Computed values

When Sc$_2$MoC$_2$N in #194 is calculated with r²SCAN, the ρ is 5.56 g/cm^3, the energy above the convex hull of competing phases is 14 meV per atom, the E$_{coh}$ is 6.64 eV/atom and the DOS at the Fermi level is 0.58 per eV per atom.
When Nd$_7$Ru$_8$O$_{24}$ in #6 is calculated with r²SCAN, the ρ is 7.60 g/cm^3, the energy above the convex hull of competing phases is 61 meV per atom and the DOS at the Fermi level is 0.28 per eV per atom.
We ran r²SCAN+rVV10 on LiAuGa$_2$Te$_4$ in #121 and found that its ρ is 6.08 g/cm^3, its energy above the convex hull of competing phases is 45 meV per atom and its E$_{coh}$ is 3.13 eV/atom.
We ran r²SCAN on BaGa$_4$Te$_7$ in #31 and found that its ρ is 5.31 g/cm^3, its energy above the convex hull of competing phases is 26 meV per atom and its E$_{coh}$ is 3.14 eV/atom.
When Mg$_5$Ga$_6$O$_{14}$ in #12 is calculated with r²SCAN, the ρ is 5.02 g/cm^3, the energy above the convex hull of competing phases is 46 meV per atom and the E$_{coh}$ is 5.05 eV/atom.
We ran r²SCAN on La$_2$Pt$_2$O$_7$ in #227 and found that its ρ is 8.77 g/cm^3 and its energy above the convex hull of competing phases is 1 meV per atom.
When Cu3NiPd2O6 in I4122 is calculated with r²SCAN, the ρ is 6.96 g/cm^3, the energy above the convex hull of competing phases is 21 meV per atom and the E$_{coh}$ is 4.24 eV/atom.
When BS in C2/m is calculated with optB86b-vdW, the ρ is 2.52 g/cm^3 and the energy above the convex hull of competing phases is 29 meV per atom.
We ran PBEsol on MgTi$_4$N$_4$ in #139 and found that its ρ is 4.79 g/cm^3, its energy above the convex hull of competing phases is 80 meV per atom and its DOS at the Fermi level is 0.40 per eV per atom.
When Ca$_3$SnTe$_4$ in #221 is calculated with r²SCAN, the ρ is 4.79 g/cm^3, the energy above the convex hull of competing phases is 6 meV per atom and the E$_{coh}$ is 3.83 eV/atom.
When BiAlSe2 in R-3m is calculated with r²SCAN+rVV10, the ρ is 6.59 g/cm^3, the energy above the convex hull of competing phases is 71 meV per atom, the E$_{coh}$ is 3.60 eV/atom and the DOS at the Fermi level is 0.12 per eV per atom.
We ran r²SCAN on Ni$_3$InGa$_2$ in #191 and found that its ρ is 7.96 g/cm^3, its energy above the convex hull of competing phases is 23 meV per atom, its E$_{coh}$ is 3.99 eV/atom and its DOS at the Fermi level is 0.36 per eV per atom.
We ran r²SCAN+rVV10 on RbGeTe2 in I-42m and found that its ρ is 5.05 g/cm^3, its E$_{coh}$ is 3.04 eV/atom and its DOS at the Fermi level is 0.227 per eV per atom.
When HgS in #62 is calculated with r²SCAN+D4, the ρ is 7.76 g/cm^3 and the energy above the convex hull of competing phases is 73 meV per atom. Measurements on HgS (cinnabar, P3121) find a density of 8.05 g/cm³ (single crystal).
We ran r²SCAN on AgB$_3$O$_5$ in #33 and found that its ρ is 4.03 g/cm^3, its energy above the convex hull of competing phases is 23 meV per atom and its E$_{coh}$ is 6.13 eV/atom.
When β'-Sm$_2$Mo$_3$O$_{12}$ is calculated with r²SCAN+U, the ρ is 4.38 g/cm^3 and the energy above the convex hull of competing phases is 15 meV per atom. In experiments on Sm2Mo3O12 (phase not stated), the density is 5.36 g/cm³.
When BaN4 in P42/mnm is calculated with r²SCAN, the ρ is 3.36 g/cm^3, the E$_{coh}$ is 4.57 eV/atom and the DOS at the Fermi level is 0.493 per eV per atom.
When MoCr$_2$C in #63 is calculated with r²SCAN, the ρ is 8.41 g/cm^3, the energy above the convex hull of competing phases is 161 meV per atom, the E$_{coh}$ is 4.96 eV/atom and the DOS at the Fermi level is 0.67 per eV per atom.
When Li$_2$Ca$_5$Sc$_4$O$_{10}$ in #166 is calculated with r²SCAN, the ρ is 3.36 g/cm^3, the energy above the convex hull of competing phases is 120 meV per atom, the E$_{coh}$ is 5.73 eV/atom and the DOS at the Fermi level is 0.28 per eV per atom.
We ran r²SCAN on CoFe$_2$Se$_2$S in #59 and found that its ρ is 4.78 g/cm^3, its energy above the convex hull of competing phases is 24 meV per atom and its E$_{coh}$ is 4.10 eV/atom.
When Li$_6$Zn$_{13}$O$_{16}$ in #218 is calculated with r²SCAN, the ρ is 5.01 g/cm^3, the energy above the convex hull of competing phases is 32 meV per atom and the E$_{coh}$ is 3.82 eV/atom.
When Sc$_2$WOs$_3$ in #194 is calculated with LDA, the ρ is 14.29 g/cm^3, the energy above the convex hull of competing phases is 9 meV per atom and the DOS at the Fermi level is 0.92 per eV per atom.
We ran r²SCAN on Pb$_2$ScSbO$_6$ in #146 and found that its ρ is 8.35 g/cm^3, its energy above the convex hull of competing phases is 20 meV per atom and its E$_{coh}$ is 4.96 eV/atom.
When SrFeP$_2$O$_7$ in #14 is calculated with r²SCAN+U, the ρ is 3.73 g/cm^3 and the energy above the convex hull of competing phases is -6 meV per atom.